{"compound": "amorphous In-Ga-Zn oxide (In:Ga:Zn = 3:2:1)", "system": "In atom (with a share of the trapped electrons; neighbours O at 2.07, 2.17, 2.20 and 2.27 Å; nearest metal In at 2.79 Å; 2.82 Å from the defect) at interstitial H (charge -1; as a hydroxyl; nearest metals Ga at 2.4 Å, In at 2.8 Å, In at 3.0 Å, In at 3.2 Å and Ga at 3.2 Å)", "method": "r2SCAN meta-GGA", "remark": "a learned potential made the glass; it may ionize in a larger cell; metals trap two of the electrons, and in HSE06 such forms are almost never as stable as charge +1; includes a lasting rearrangement of the glass", "change in atomic-sphere s occupancy Δn_s (same atom, with the defect minus without)": 0.14}
{"compound": "surface reaction Mo(NH3)P(PF3)(ads) → Mo(NH3)P(ads) + PF3(ads) on Mo/N-terminated β-Mo2N(001)", "method": "rev-vdW-DF2", "remark": "this method puts whole depositions too far uphill", "reaction energy relative to isolated adsorbed species, without coadsorbate interactions [eV]": 0.18}
{"compound": "amorphous oxide of In and Zn in the atomic ratio 1:3", "system": "O atom (bonded to 2 In and 2 Zn; 3.23 Å from the defect) at an O vacancy (charge 0; the missing O was bonded to 1 In and 3 Zn; nearest metals In at 1.7 Å, Zn at 1.8 Å, Zn at 2.1 Å, Zn at 2.5 Å and In at 3.3 Å)", "method": "r2SCAN meta-GGA", "remark": "such values missed their lab check; a learned potential made the glass; it may ionize in a larger cell; the sign means little, as η is near 1", "¹⁷O NMR quadrupolar coupling parameter C_Q [MHz]": 2.16, "electric field gradient asymmetry parameter": 0.99}
{"compound": "S guest atoms at the symmetric (10-13)[1-210] tilt boundary of hcp Ru", "system": "substitutional at Ru site, 1.5 solute atoms/nm²", "method": "r2SCAN meta-GGA", "shortest S–Ru interatomic distance [Å]": 2.36, "Bader-analysis charge state of the sulfur solute (negative = electrons gained) [e]": -0.60, "solute-induced expansion normal to the boundary (relative to the clean boundary) [Å]": -0.03}
{"compound": "ordered Hf0.5Zr0.5O2", "space_group": "Cmmm", "system": "Au interstitial defect (Au_i)", "method": "DD-RSH-CAM", "nearest-neighbour Au–O distance, charge state +5 [Å]": 1.95, "nearest-neighbour Au–O distance, charge state +4 [Å]": 1.96, "nearest-neighbour Au–O distance, charge state +3 [Å]": 1.96, "nearest-neighbour Au–O distance, charge state +1 [Å]": 2.00, "nearest-neighbour Au–O distance, charge state -1 [Å]": 2.35}
{"compound": "amorphous SiO2 with 4.1×10¹⁴ F atoms/cm²", "system": "etch step (*O)SiF3 + CF3(g) → *O• + SiF3(CF3)(g) (CF3• breaking the last Si-O back bond, from the Si side; once the site has reacted with 1 HF), Si site, starting bonds (Å): F 1.56, F 1.56, F 1.57, O 1.60, cell 1.45 nm²", "method": "HSE06-D3(BJ)//r2SCAN+rVV10 with a ωB97M-V cluster correction", "remark": "r2SCAN+rVV10 missed its lab check on barriers; one patch of a glass that a learned potential made; one site of one small amorphous model; semilocal DFT tends to lower or remove radicals' barriers; the surface is metastable, as it has a lower form", "intrinsic activation energy (relative to the adsorbed reactant) [eV]": 2.85, "E_TS − E_separated reactants [eV]": 2.59, "barrier for the reverse step, starting from the adsorbed products [eV]": 0.30, "overall energy barrier, desorption included (largest energy rise from any state to any later state) [eV]": 2.88}
{"compound": "alpha-Al2O3", "space_group": "R-3c", "system": "Zn–Ge complex (ZnAl–GeAl), ground-state structure at each charge state q", "method": "DD-r2SCAN", "remark": "not checked against measurements", "trace of the relaxation volume tensor for q = +1, E_F at the VBM [Å^3]": 5.3, "relaxation volume in charge state +1 with the Fermi level at the conduction band minimum [Å^3]": 13.3}
{"compound": "a bilayer of GaSe-type GaInSe2 (Se-In-Ga-Se from the bottom) on SnSe2 in AbC BccB stacking", "system": "sites lettered from the bottom, anions in capitals, strained to a common lattice", "method": "DFT-LDA", "remark": "not checked against measurements", "energy relative to AbC AbbA stacking [meV per unit cell]": 8.46, "vertical separation between the closest atomic planes of neighboring layers [Å]": 2.925, "potential step ΔV (upper minus lower vacuum) [mV]": 330.0, "interlayer shear frequency ω_S in the rigid-layer model [cm-1]": 14.7, "interlayer breathing mode frequency in the rigid-layer approximation [cm-1]": 27.6}
{"compound": "amorphous InGaZnO4 surface with 6.9 OH groups per nm²", "system": "band of the In-O stretch of OH bonded to Ga and In (mixed with the bend of OH bonded to Ga and In; one mode per cell) at the reacting site before the step O-H* + O-AlCl2* → (O)2AlCl* + HCl (earlier: AlCl3 monomer binds at O-H and loses Cl as HCl), A_cell = 1.2 nm²", "method": "r2SCAN+rVV10", "remark": "one small patch, and a learned potential made the glass; other bonds also changed, which the equation doesn't show; less sure, as it couples to atoms that were held", "contrib. of named motion to band [%]": 55}
{"compound": "wurtzite ZnO containing 25 at.% cadmium relative to total cations", "system": "biaxially strained (+2%) (0001) film, single Zn36Cd12O48 SQS, coherent polarization reversal through the layered hexagonal phase", "method": "r2SCAN+rVV10", "remark": "not checked against measurements", "polarization reversal barrier [meV per formula unit]": 136.2, "total energy change on polarization reversal with the dopant configuration frozen [meV per formula unit]": 0.8, "P_sp (half the switching charge along c) [μC/cm²]": 69.5}
{"compound": "ordered In0.5Ga0.5As", "system": "knocked-on arsenic atom, CuAu-type ordered zinc blende, 2 Ga + 2 In nearest neighbours, 144-atom supercell, 0 K, PKA along [-1 0.25 0.08], 41° from the nearest bond, impact parameter 1.6 Å to the Ga atom 1.9 Å ahead along the path, single trajectory at E_PKA = 17.2 eV", "method": "r2SCAN meta-GGA", "remark": "not checked against measurements", "stored defect energy after relaxation [eV]": 5.57}
{"compound": "elementary step CHC(CH)N* → CHCCH* + N* at the Co/Si-terminated (110) surface of CoSi2", "method": "rev-vdW-DF2", "remark": "the surface itself rearranges", "TS C···N distance (bond cleavage) [Å]": 2.13, "imaginary frequency of the transition state (magnitude, rigid slab) [cm-1]": 278, "q_ads(TS), net Bader charge [e]": -3.73, "ZPE(TS) − ZPE(reactant state) [eV]": -0.06}
{"compound": "amorphous In-Ga oxide (In:Ga = 2:1)", "system": "O atom (of a hydroxyl; neighbours Ga at 1.89 Å (which has 4 O), In at 2.33 Å (6 O), In at 2.35 Å (6 O); H at 1.003 Å; 1.0 Å from the defect) at interstitial H (charge +1; as a hydroxyl; nearest metals Ga at 2.3 Å, In at 2.4 Å, Ga at 2.6 Å, In at 3.0 Å and In at 3.4 Å)", "method": "r2SCAN ΔSCF", "remark": "a learned potential made the glass; without the cell's charged background, about 0.2 eV higher per unit of positive charge", "O 1s chemical shift in binding energy, referenced to the average of all O sites in the defect-free film [eV]": 1.48}
{"compound": "gas-phase ligand-exchange reaction ZrH2Cl2 + SiH4 → ZrH3Cl + SiH3Cl", "method": "PW6B95-D3(BJ)//ωB97X-D3(BJ)", "remark": "not checked against measurements", "ΔH_r(T = 298 K) [kJ mol⁻¹]": 134.4}
{"compound": "Al(CH3)2Cp adsorbed on Al-terminated Ni2Al3(10-11)", "method": "RPBE//rev-vdW-DF2", "remark": "the same calculation in rev-vdW-DF2 missed its lab check; an adsorbate's ring lies on the surface, and has nearly left its metal", "formation energy (against Al(CH3)2Cp(g)) [eV]": -0.40, "formation energy referenced to solid Al and gas-phase CH4 and H2 [eV]": 7.41}
{"compound": "hydroxyl-covered monoclinic HfO2(-111) with OH densities of 2.3 nm⁻² (terminal) and 2.3 nm⁻² (bridging)", "system": "O atom (in AlClHO; bonded to H and Al, and to Hf of the surface) of the adsorbed product of the step O-AlMeCl* + H2O → O-AlCl(OH)* + CH4 (earlier: AlMe2Cl monomer binds at O-H and loses Me as CH4), surface coverage 0.76 nm⁻²", "method": "HSE06 ΔSCF on r2SCAN+rVV10 geometries", "remark": "its lab check passed, but had no case like this; the product may have lower forms", "binding energy E_b of the oxygen 1s level with respect to the vacuum level of the surface without adsorbates (calibrated to one measured line) [eV]": 537.60, "oxygen 1s core-electron binding energy shift (ΔCEBE) from the same level in the substrate [eV]": 2.40}
{"compound": "amorphous indium gallium zinc oxide with an atomic ratio of In:Ga:Zn = 4:2:3", "system": "In atom (neighbours O at 2.17, 2.18, 2.21, 2.21, 2.29 and 2.30 Å; nearest metal Zn at 3.02 Å; 7.31 Å from the defect) at an O vacancy holding one H (charge 0; as H on metal; the missing O was bonded to 3 In; nearest metals In at 2.1 Å, In at 2.2 Å, In at 2.3 Å, Ga at 3.0 Å and Zn at 3.4 Å)", "method": "r2SCAN meta-GGA", "remark": "not checked against measurements; a learned potential made the glass; it may ionize in a larger cell; this method's Ga and In couplings were 30 to 70% too small in two measured radicals; the isotropic part lacks core polarization; this form is never the stable one in HSE06", "Fermi contact term for ¹¹⁵In [MHz]": 114, "smallest-magnitude eigenvalue of the In-115 hyperfine matrix [MHz]": 113, "middle eigenvalue of the In-115 hyperfine matrix (ordered by magnitude) [MHz]": 113, "principal value of A(¹¹⁵In) with the largest magnitude [MHz]": 116}
{"compound": "unmodified aluminum (111)", "system": "ordered monolayer of the carboxylic acid C7H5F9O2 (R-COOH → RCOO* + ½ H2, R = 1H,1H,2H,2H-perfluorohexyl), coverage 2.42 molecules nm⁻², 1 per surface cell", "method": "BEEF-vdW on rev-vdW-DF2 geometries", "remark": "not checked against measurements; a thicker slab binds a little more weakly", "ΔE_rxn per molecule (vs uncoated surface + gas, negative if favourable) [eV]": -2.15}
{"compound": "N diffusion into the Si-terminated NiSi2(111) surface", "system": "5.9 N/nm² (3/cell), weakest-bound adatom, surface → subsurface (≤ 2.58 Å deep), most stable site of each, rest on the surface", "method": "r2SCAN+rVV10 + harmonic transition-state theory on rescaled rev-vdW-DF2 geometries and vibrations", "remark": "not checked against measurements; the layer reconstructs the surface, and other reconstructions may be lower; a whole plane shifted sideways, so it may depend on the slab's size; the saddle leads to a state with a displaced host atom", "decimal logarithm of the rate constant k in reciprocal seconds at 200 °C": -3.3, "decimal logarithm of the rate constant k in reciprocal seconds at 300 °C": -0.5, "decimal logarithm of the rate constant k in reciprocal seconds at 400 °C": 1.5}
{"compound": "AlN(10-10) slab with a single H adsorbed on every top-layer N and a single NH2 on every top-layer Al", "system": "gain peak (mostly the antisymmetric deformation of CH3 bonded to C) in the infrared difference spectrum (after less before, reacting groups only, field normal to the surface, 20 cm-1 line width) of the step N-H* + Hf(NEtMe)4 → N-Hf(NEtMe)3* + HNEtMe, A_cell = 0.9 nm²", "method": "r2SCAN+rVV10", "remark": "not checked against measurements; noisy force constants; the product may have lower forms", "per-cell gain in infrared absorption intensity, given as that of one equally tall line [km/mol]": 3.6}
{"compound": "orthorhombic Mo2C", "space_group": "Pbcn", "system": "S interstitial defect (S_i), S at its most stable position, relative to S2 gas", "method": "RPBE on rescaled r2SCAN geometries", "remark": "not checked against measurements; the lowest interstitial has a host atom off its site, which may take a high barrier to reach; in the undisturbed crystal it would dissolve less, bind to vacancies more strongly and perhaps move faster", "heat of solution without zero-point correction [eV]": 2.64, "solution energy E_sol with r²SCAN ZPE [eV]": 2.69}
{"compound": "isolated Co adatom on Mo(211)", "method": "transition-state theory on RPBE with r2SCAN+rVV10's prefactor", "remark": "the same calculation in r2SCAN+rVV10 missed its lab check on barriers; functionals disagree on its spin", "hopping rate per path in the easiest direction at 25 °C [s⁻¹]": 33000, "hopping rate per path in the easiest direction at 100 °C [s⁻¹]": 1.3e+06, "hopping rate per path in the easiest direction at 250 °C [s⁻¹]": 7.8e+07, "hopping rate per path in the easiest direction at 400 °C [s⁻¹]": 7.7e+08}
{"compound": "gaseous GaBr3(py)", "system": "name: tribromo(pyridine)gallium", "method": "binary-encounter-Bethe (BEB) theory on G0W0 levels//ωB97X-D3(BJ)", "remark": "not checked against measurements", "Maxwellian electron-impact ionization rate coefficient at T_e = 2 eV [m³/s]": 9.8e-16, "Maxwellian electron-impact ionization rate coefficient at T_e = 3 eV [m³/s]": 7.6e-15, "Maxwellian electron-impact ionization rate coefficient at T_e = 5 eV [m³/s]": 4.6e-14, "Maxwellian electron-impact ionization rate coefficient at T_e = 10 eV [m³/s]": 2.2e-13}
{"compound": "amorphous Ga-Zn oxide (Ga:Zn = 5:1)", "system": "Ga atom (bonded to 5 O; 3.08 Å from the defect) at an O vacancy holding one H (charge +1; as H on metal; the missing O was bonded to 3 Ga; nearest metals Ga at 1.7 Å, Ga at 2.7 Å, Ga at 2.8 Å, Ga at 3.1 Å and Ga at 3.4 Å)", "method": "r2SCAN meta-GGA", "remark": "such values missed their lab check; a learned potential made the glass", "⁷¹Ga C_Q [MHz]": 16.0, "electric field gradient asymmetry parameter": 0.57}
{"compound": "clean strained-Ge (001) surface (2×1, −1.5% in-plane strain)", "system": "reaction SiH3CH3(g) → SiH2CH3* + H* (dissociative adsorption) at the two atoms of one dimer (bare Ge and bare Ge), lateral cell area of 2.48 nm²", "method": "HSE06-D3(BJ)//r2SCAN+rVV10", "remark": "r2SCAN+rVV10 missed its lab check on barriers", "activation barrier from the adsorbed state [eV]": 0.73, "E_TS − E(separated reactants) [eV]": 0.11, "barrier for the reverse reaction [eV]": 1.79, "effective energy barrier (largest climb from any state to any later state on the path) [eV]": 0.73}
{"compound": "monoclinic ZrO2", "space_group": "P21/c", "system": "Al on Zr's site next to N on O's site, charge -1, spin 1/2, on the O site with 3 Zr at a mean 2.09 Å, about C1 symmetry, nucleus: O with 3 Zr at 2.04 to 2.17 Å, 2.98 Å from the atom with the most spin", "method": "r2SCAN on HSE06 geometries", "remark": "this charge is never the stable one; in a test radical the isotropic part was over 25% off the all-electron value", "isotropic ¹⁷O hyperfine constant A_iso [MHz]": -6.41, "anisotropic part b of the ¹⁷O hyperfine interaction (A∥ = a_iso + 2b) [MHz]": -4.00}
{"compound": "beta-Ga2O3", "space_group": "C2/m", "system": "Au substitutional on Ga (AuGa), charge -1, spin 1/2, on the Ga site with 6 O at a mean 2.00 Å, about C1 symmetry, nucleus: Ga with 4 O at 1.80 to 1.86 Å, 3.38 Å from the atom with the most spin", "method": "DD-PBE0 on HSE06 geometries", "C_Q(⁶⁹Ga) [MHz]": 21.2, "Voronoi atomic spin population ρ [electrons]": 0.004}
{"compound": "BN monolayer supported on a polar α-In2Se3-like In2Te3 monolayer", "system": "(√3×√3)R30° on (1×1) supercells, strain on the polar layer, polarization reversed from away from BN to toward BN", "method": "optB86b-vdW", "remark": "not checked against measurements; sensitive to the choice of valence shells", "energy difference per unit area (final minus initial) [meV/Å^2]": 0.31}
{"compound": "the reaction Rh(MeCp)(chd)* → Rh(cyclo[CH2CHCHCHCHCH])(MeCp)* + H* on Rh(111) precovered with 1.3 (MeCp) per nm²", "system": "1.57 nm² cell, chd: 1,3-cyclohexadiene", "method": "optB88-vdW//rev-vdW-DF2", "remark": "the same calculation in rev-vdW-DF2 missed its lab check on clean surfaces' barriers; any barrier to entering the layer is left out", "saddle-point energy with respect to the gaseous reactant [eV]": -0.44}
{"compound": "SrTiO3 in non-crystalline form", "system": "reaction Ti-O + H2 → Ti-H + H-O of one molecule with one Ti-O bond, one site chosen for a low-lying TS, bond length 1.79 Å, attacked Ti neighbors: 5 O, leaving O neighbors: 1 Ti + 3 Sr, angles to the bond: 108°, 119°, 131°", "method": "PBE0-D3(BJ) on r2SCAN+rVV10 geometries", "remark": "not checked against measurements; a learned potential made the glass; other bonds change too; the search is unsure in glasses with a metal", "E(pre-reaction complex) − E(empty glass) − E(free molecule) [eV]": 0.33}
{"compound": "gas-phase adduct of Ta(CH3)3Cl2 with CH3OH preceding protonolysis to Ta(CH3O)(CH3)3Cl and HCl", "system": "in the singlet electronic state", "method": "ωB97M-V//ωB97X-D3(BJ)", "remark": "not checked against measurements", "H(298 K) − ΣH(free reactants, 298 K) [kJ mol⁻¹]": -36.0}
{"compound": "InGaZnO4 (R3m) with [Nb_Ga] = 4.9×10²⁰ cm⁻³ (4% of all Ga sites)", "system": "Ga and Zn on separate crystal planes, periodically arranged neutral dopants, cell fixed to the undoped r2SCAN one, site point group m, spin-orbit interaction omitted", "method": "LAK on r2SCAN geometries", "remark": "not checked against measurements", "average energy of the next-to-lowest Nb d-derived level within the conduction band, referenced to the valence-band maximum [eV]": 4.06, "E − E_V at the bottom of the second-lowest Nb d conduction-band level [eV]": 3.96, "highest energy of the second Nb d-like level from the bottom in the conduction band above the top of the valence band [eV]": 4.12, "occupancy of the next-lowest Nb d level in the conduction band [%]": 0.0, "percentage of the second-lowest Nb d level in the conduction band residing on the Nb atom [%]": 55}